First-principles data

Task: estimate the r²SCAN result for V₂GaN (No. 194).
Answer: interband ε2 (3 eV) 16 and interband ε2 (5 eV) 13

Task: estimate the r²SCAN result for MgRhAuIn (No. 99).
Answer: interband ε2 (3 eV) 9.7 and interband ε2 (5 eV) 5.7

Q: What does r²SCAN give for Mg₈RhAg₂ (No. 71)?
A: The interband ε2 (3 eV) is 9.7 and the interband ε2 (5 eV) is 2.5.

Task: estimate the r²SCAN result for Sr3Mg4Si4 (Immm).
Answer: interband ε2 (3 eV) 22 and interband ε2 (5 eV) 4.9

Q: What does r²SCAN give for Mg₁₂Ag₆Al (No. 148)?
A: The interband ε2 (3 eV) is 4.9 and the interband ε2 (5 eV) is 1.5.

Task: estimate the r²SCAN result for CaPd6In (P-6m2).
Answer: interband ε2 (0.5 eV) 82, interband ε2 (0.75 eV) 41, interband ε2 (1 eV) 35, interband ε2 (1.25 eV) 25, interband ε2 (1.5 eV) 22 and interband ε2 (2 eV) 19

Task: estimate the r²SCAN result for IrAg2Zn8 (Immm).
Answer: interband ε2 (3 eV) 16 and interband ε2 (5 eV) 6.1

Task: estimate the r2SCAN+rVV10 result for Mg₈InBi₆ (No. 148).
Answer: interband ε2 (3 eV) 22 and interband ε2 (5 eV) 6.8